Simulation summary

formula; space group; theory; volume [Å³ per atom]
Al8 N1 Sb7; #216; r²SCAN+rVV10; 26.0